Simulation summary

(0001)-oriented wurtzite Al0.67Sc0.33N between shorted (111)-oriented aluminum electrodes (8 cation planes thick, ordered alloy with zigzag chains of the rarer cation, fcc Al strained to fit the film, abrupt single-domain model, with 1/3 N removed and 1/3 O added for each outermost cation at its top interface, polarized toward the top interface) was studied in PBEsol on r²SCAN+rVV10 geometries (remark: the same calculation in HSE06 missed its lab check; an electrode reconstructed; a band edge may be pinned at the Fermi level), where its φBn at the interface where P points from the electrode into the film equals 0.69 eV, its electron Schottky barrier height with polarization pointing toward the interface equals 0.24 eV, its hole Schottky barrier height with polarization pointing away from the interface equals 2.05 eV and its hole barrier Φh at the interface with positive bound polarization charge equals 2.49 eV.